First-principles data

Formula & Symmetry & System & measured & Theory & Calculated bandgap energy [eV] \\
\hline
Sr & Im-3m & -0.75% biaxial strain in the (111) plane & unstrained Sr (fcc, Fm-3m): band gap 0 eV (a metal, no gap) & r2SCAN+rVV10 & 0.00 \\
Au2NiFe & P4mm & - & - & optPBE-vdW & 0.00 \\
Ga8TeSe4S3 & P3m1 & ε_biax = -0.8% in the (0001) plane & - & GW (G0W0 from r2SCAN) & 1.36 \\
ZrSn3S4Se4 & P2/m & - & - & GW (G0W0 from r2SCAN) & 1.02 \\